Computed values

Within DFT (r2SCAN), Sc4B3Bi in Cmme is found to have a volume of 17.3 Å^3/atom.

Within DFT (r2SCAN), Ca4SiO2 in P4mm is found to have a volume of 19.1 Å^3/atom.

Ba2PtSiO6 in P-3m1 was studied in DFT (r2SCAN), where its volume equals 14.3 Å^3/atom.

TiWN2 in Imm2 was studied in DFT (r2SCAN), where its volume equals 9.8 Å^3/atom.

Within r²SCAN+rVV10, YMg2O2(PO4) in C2 is found to have a volume of 11.6 Å^3/atom.

CaTiF4 in R-3m was studied in r²SCAN+U, where its volume equals 12.4 Å^3/atom.

FeVS2Cl2 in Cc was studied in r²SCAN+D4, where its volume equals 20.0 Å^3/atom.

Within r²SCAN+rVV10, AgCuSF6 in P1 is found to have a volume of 13.2 Å^3/atom.